Simulation summary

Compound & Method & V/N [Å3/atom] \\
\hline
spinel mercury chromium selenide & revTPSS & 22.4 \\